r²SCAN+rVV10 gives AlAsTe (Pnma) a shear modulus of 16 GPa and a modulus of elasticity in tension of 38 GPa.

r²SCAN+rVV10 gives Y₂Be₂(BO₃)₃(OH)·H₂O (P1) a shear modulus of 48 GPa and a modulus of elasticity in tension of 120 GPa.

r2SCAN meta-GGA predicts that Ag₂AlBe₆GaO₁₀ (Pm) has a shear modulus of 93 GPa and a modulus of elasticity in tension of 242 GPa.

r2SCAN meta-GGA predicts that Ge₃O₁₂SiSn₂ (Cmm2) has a shear modulus of 133 GPa and a modulus of elasticity in tension of 338 GPa.

r2SCAN meta-GGA predicts that beta-H₃KSi (Pnma) has a shear modulus of 10 GPa and a modulus of elasticity in tension of 23 GPa.

r2SCAN meta-GGA gives Ga₂N₄SnZn (Pc) a shear modulus of 90 GPa and a modulus of elasticity in tension of 231 GPa.

r²SCAN+rVV10 predicts that AlBiCdMgTe₂ (P6₃mc) has a shear modulus of 17 GPa and a modulus of elasticity in tension of 44 GPa.

r2SCAN meta-GGA gives B₄MgN₂Sc₂Ti (R3m) a shear modulus of 154 GPa and a modulus of elasticity in tension of 366 GPa.

r²SCAN+rVV10 predicts that MgZn4Te5 (P3m1) has a shear modulus of 21 GPa and a modulus of elasticity in tension of 55 GPa.

r2SCAN meta-GGA predicts that LaN₈Sr₃Ti₄ (Cmm2) has a shear modulus of 50 GPa and a modulus of elasticity in tension of 133 GPa.

r²SCAN+U gives AlBO₅Ti (P2₁/c) a shear modulus of 119 GPa and a modulus of elasticity in tension of 298 GPa.

r²SCAN+rVV10 gives Cd₃MgTe₄ (Amm2) a shear modulus of 13 GPa and a modulus of elasticity in tension of 36 GPa.

r2SCAN meta-GGA gives InO₆Sc₃ (Ia3̄) a shear modulus of 77 GPa and a modulus of elasticity in tension of 201 GPa.

r²SCAN+rVV10 predicts that AcLaO₂Te (P3m1) has a shear modulus of 44 GPa and a modulus of elasticity in tension of 114 GPa.

r2SCAN meta-GGA predicts that alpha-O₅V₂ (Pmmn) has a shear modulus of 35 GPa and a modulus of elasticity in tension of 88 GPa.

r2SCAN meta-GGA predicts that AsCdSbZn (P2₁2₁2₁) has a shear modulus of 30 GPa and a modulus of elasticity in tension of 77 GPa.

DFT (PBEsol) gives CNRe₂W₂ (P6̄m2) a shear modulus of 225 GPa and a modulus of elasticity in tension of 569 GPa.

r²SCAN+U gives Ni2Cr2Ge2O9 (P-3c1) a shear modulus of 107 GPa and a modulus of elasticity in tension of 275 GPa.

r²SCAN+rVV10 predicts that BaCu₂O₄ (Cmmm) has a shear modulus of 29 GPa and a modulus of elasticity in tension of 77 GPa.

r²SCAN+U predicts that CrMg₃₀O₃₂Zn (P4/mmm) has a shear modulus of 122 GPa and a modulus of elasticity in tension of 295 GPa.

r²SCAN+rVV10 predicts that InNSZn (R3m) has a shear modulus of 42 GPa and a modulus of elasticity in tension of 111 GPa.

r²SCAN+rVV10 predicts that AgRb₂Se₄V (P4₂/nnm) has a shear modulus of 14 GPa and a modulus of elasticity in tension of 36 GPa.

r²SCAN+U predicts that MnFe2TiO6 (Pna21) has a shear modulus of 46 GPa and a modulus of elasticity in tension of 123 GPa.

r²SCAN+U predicts that MgO₈ThV₂ (P2₁) has a shear modulus of 38 GPa and a modulus of elasticity in tension of 99 GPa.

Experiment gives O3Ti2 (α-Al2O3 type, R-3c) a shear modulus of 94.51 GPa (296 K, Hill average of single-crystal constants, ultrasonic pulse). r2SCAN meta-GGA gives O₃Ti₂ (Immm) a shear modulus of 99 GPa and a modulus of elasticity in tension of 254 GPa.

r²SCAN+U gives F₆Fe₂Pd (P4₂/mnm) a shear modulus of 29 GPa and a modulus of elasticity in tension of 79 GPa.

r²SCAN+rVV10 predicts that CsMo₂O₆ (R3m) has a shear modulus of 42 GPa and a modulus of elasticity in tension of 111 GPa.

r2SCAN meta-GGA predicts that Li3UN3 (Pm-3m) has a shear modulus of 85 GPa and a modulus of elasticity in tension of 213 GPa.

r2SCAN meta-GGA predicts that BiCaN₂Na (Pmmm) has a shear modulus of 17 GPa and a modulus of elasticity in tension of 42 GPa.

r2SCAN meta-GGA gives Bi₂MgO₆ (Pbcn) a shear modulus of 66 GPa and a modulus of elasticity in tension of 170 GPa.

r²SCAN+rVV10 gives Be₂HP (R3̄m) a shear modulus of 58 GPa and a modulus of elasticity in tension of 141 GPa.

DFT (PBEsol) gives Al₇MgNi₆Si₂Tb₂ (Cmmm) a shear modulus of 80 GPa and a modulus of elasticity in tension of 199 GPa.